{"compound": "GeTaO₄", "space_group": "C2/m", "method": "r2SCAN meta-GGA", "formation energy [eV per atom]": -2.42}
{"compound": "Mn2WO7", "space_group": "C2/c", "method": "r²SCAN+U+rVV10", "formation energy [eV per atom]": -1.93}
{"compound": "AuGaHfO₃", "space_group": "Pbca", "method": "r2SCAN meta-GGA", "ρ_calc [g/cm^3]": 10.27, "E_compound − E_competing phases [meV/atom]": 79, "cohesive energy (E_coh) [eV per atom]": 5.95}
{"compound": "SrLa2Fe2O7", "space_group": "I4mm", "method": "r²SCAN+U", "ρ_calc [g/cm^3]": 6.29, "E_compound − E_competing phases [meV/atom]": 31}
{"compound": "K₂Na₇Sb₃", "space_group": "I4/mmm", "method": "HSEsol", "magnetization M [μB/atom]": 0.00}
{"compound": "Rb₇K₂Pt₂C₄I₅", "space_group": "P2₁/m", "method": "r²SCAN+rVV10", "cell volume per atom [Å^3/atom]": 37.0}
{"compound": "ReTe₂Cl₁₂", "space_group": "P-1", "method": "r²SCAN+rVV10", "bulk modulus B [GPa]": 15}
{"compound": "Fe₂Ga₂VO₈", "space_group": "Cm", "system": "transition: Néel", "method": "HSE06 fit to orders", "Weiss temperature θ from exchange constants fitted to HSE06 spin-configuration energies [K]": -726}
{"compound": "SrZnAl₂S₅", "space_group": "P2₁2₁2₁", "method": "r2SCAN meta-GGA", "cell volume per atom [Å^3/atom]": 23.4}
{"compound": "ScGaSb2", "space_group": "Pmm2", "method": "r²SCAN+rVV10", "cell volume per atom [Å^3/atom]": 26.9}
{"compound": "Ti₅Mn₄", "space_group": "P-3m1", "method": "r2SCAN meta-GGA", "remark": "the magnetic order is undecided", "maximum atomic magnetic moment μ_max [Bohr magnetons]": 3.15, "saturation magnetic polarisation Js [T]": 0.29, "abs((N_↑ − N_↓)/(N_↑ + N_↓)) at EF [%]": 70, "magnetic energy difference ΔE = E_other − EFM (lowest-energy other order) [meV per magnetic atom]": -78}
{"compound": "Fe4Co4PtGa", "space_group": "P4/mmm", "method": "r2SCAN meta-GGA", "elastic shear modulus [GPa]": 88, "Young's modulus of elasticity [GPa]": 229}